Simulation summary

Mg2Zn3CdS2Se4 (P1) / r2SCAN / formation energy -1.08 eV per atom
KAlC2O6 (R-3, #148) / LDA / formation energy -2.21 eV per atom
Ca4Pd4ZnAg (C2/m, #12) / PET-OMAD-S (machine-learned potential) / formation energy -0.63 eV per atom
In2Ga4AlP7 (Imm2) / BEEF-vdW (remark: doubtful: it includes the strain energy of another functional's geometry) / formation energy -0.38 eV per atom
Cu2In4SbAsTe4 (C222) / HSE06 / formation energy -0.38 eV per atom
Hf2NbSe2Te4 (P3m1, #156) / PBEsol (remark: doubtful: it includes the strain energy of another functional's geometry) / formation energy -0.84 eV per atom
Al3As2P (P3m1, #156) / r2SCAN / formation energy -0.66 eV per atom
Bi4S3OCl4 (P3m1, #156) / rVV10 / formation energy -0.88 eV per atom
stannite-type Cu2CdSnS4 / PBEsol / formation energy -0.45 eV per atom
Mg3ZnO4 (I4/mmm) / RPA@r2SCAN / formation energy -2.71 eV per atom
Rb3KTe2 (P-4m2) / HSE06 / formation energy -1.12 eV per atom
Cd4ZnS2Se3 (Imm2) / r2SCAN / formation energy -0.80 eV per atom